{"compound": "hexagonal intermetallic Mg6AuGa2", "space_group": "P-62m", "method": "a learned potential", "ΔE from this crystal to the lowest-energy alternative found by structure search (both optimized with a machine-learned interatomic potential) [meV per atom]": -3}
{"compound": "trigonal Y2CH2", "space_group": "P-3m1", "method": "r²SCAN", "ρ_calc [g/cm^3]": 4.56, "decomposition energy (negative if stable) [meV per atom]": -12, "atomisation energy per atom [eV atom⁻¹]": 4.78, "DOS at EF [per eV per atom]": 0.06}
{"compound": "Cd3TeO6", "space_group": "P21/c", "method": "r2SCAN+rVV10, averaged at 300 K", "average hole effective mass [m0]": 2.95}
{"compound": "PdBr2F", "space_group": "Immm", "method": "r2SCAN+rVV10", "net spin moment [Bohr magnetons per atom]": 0.00}
{"compound": "cubic lithium zinc phosphide LiZnP", "space_group": "F-43m", "method": "a calculation of effective masses (r2SCAN on HSE06's structure, without spin-orbit coupling)", "average hole effective mass [m0]": 0.39, "DOS effective mass of electrons mde [m0]": 0.73, "lightest principal electron mass [m0]": 0.33, "heaviest principal electron mass [m0]": 0.33, "CB to CB+1 separation ΔE at the CBM k-point [eV]": 1.17, "hole DOS mass [m0]": 1.38}
{"compound": "1T-RhTe2", "space_group": "P-3m1", "method": "linear response in PBEsol", "electron-phonon coupling parameter λel-ph": 0.70}
{"compound": "Li3H2F", "space_group": "Cmcm", "method": "r²SCAN", "calculated E_gap [eV]": 3.25}
{"compound": "BiSbO2I2", "space_group": "Cm", "method": "r²SCAN", "ρ_calc [g/cm^3]": 6.53, "decomposition energy (negative if stable) [meV per atom]": 51, "atomisation energy per atom [eV atom⁻¹]": 3.15}
{"compound": "cubic sodium lithium antimonide NaLi2Sb", "space_group": "Fm-3m", "method": "r2SCAN+rVV10", "calculated E_gap [eV]": 1.17}
{"compound": "anti-Ruddlesden-Popper Sr4Sb2O", "space_group": "I4/mmm", "method": "r2SCAN+rVV10", "lowest zone-center optical phonon frequency [cm-1]": 11, "highest phonon frequency at Γ with the non-analytical term correction [cm-1]": 348, "average polar-mode frequency ⟨ω⟩ [cm-1]": 11}
{"compound": "cubic lithium ruthenium antimonide LiRu2Sb", "space_group": "Fm-3m", "method": "r²SCAN", "ρ_calc [g/cm^3]": 9.54, "decomposition energy (negative if stable) [meV per atom]": 196, "atomisation energy per atom [eV atom⁻¹]": 4.29, "DOS at EF [per eV per atom]": 0.95}
{"compound": "tetragonal NaB2PO6", "space_group": "P43", "method": "r2SCAN, of the electrons alone, at long wavelengths", "real part of the refractive index": 1.609, "n_max − n_min": 0.001}
{"compound": "trigonal Sn2SeCl2", "space_group": "P-3m1", "method": "G0W0 with spin-orbit coupling", "calculated E_gap [eV]": 1.81}
{"compound": "YRu2B2C", "space_group": "I4/mmm", "method": "a learned potential, which relaxed it where DFT didn't", "V (MLIP-relaxed) [Å³ per atom]": 12.25, "energy of formation from structural optimisation using only a machine-learning force field [eV atom⁻¹]": -0.332, "energy above the convex hull after relaxation with a machine-learned potential alone [meV per atom]": 143}
{"compound": "tetragonal copper gallium sulfide Cu3Ga7S12", "space_group": "P-4", "method": "HSE06+D3", "volume [Å³ per atom]": 19.7}
{"compound": "orthorhombic NbO2Br", "space_group": "Ama2", "method": "HSE06", "calculated E_gap [eV]": 2.65}
{"compound": "monoclinic K2PdSeS", "space_group": "C2/m", "method": "r2SCAN+rVV10", "ρ_calc [g/cm^3]": 3.92, "decomposition energy (negative if stable) [meV per atom]": 6, "atomisation energy per atom [eV atom⁻¹]": 3.48}
{"compound": "cubic antiperovskite K3OCl", "method": "HSE06", "volume [Å³ per atom]": 27.6}
{"compound": "tetragonal LiYO2", "method": "PBE", "calculated direct gap Eg^dir [eV]": 4.24}
{"compound": "tetragonal zirconium molybdenum antimonide Zr3MoSb2", "space_group": "P-4m2", "method": "PBEsol", "ρ_calc [g/cm^3]": 8.21, "DOS at EF [per eV per atom]": 0.53}
{"compound": "LiAu2Bi", "space_group": "Cmcm", "method": "phonons alone in r2SCAN, at 300 K", "electron mean free path λ at 300 K (r2SCAN) [nm]": 6.1}
{"compound": "monoclinic ZrTe2Br5", "space_group": "C2/m", "method": "r2SCAN+D4", "net spin moment [Bohr magnetons per atom]": 0.00}
{"compound": "orthorhombic GaAlI2Cl2", "space_group": "Fmm2", "method": "r2SCAN+D4", "ρ_calc [g/cm^3]": 3.34, "decomposition energy (negative if stable) [meV per atom]": 52}
{"compound": "trigonal cesium platinum oxide Cs2PtO", "space_group": "P-3m1", "method": "HSE06", "net spin moment [Bohr magnetons per atom]": 0.00}